Task: estimate the r2SCAN meta-GGA result for Be1 F1 P1 Sr1 (space group P4/nmm, No. 129).
Answer: energy above hull 0.0 meV/atom, cohesive energy 4.60 eV/atom and density 3.73 g/cm³

Task: estimate the r²SCAN+rVV10 result for GaAl2SnSe6 (space group C2/c).
Answer: bulk modulus 19 GPa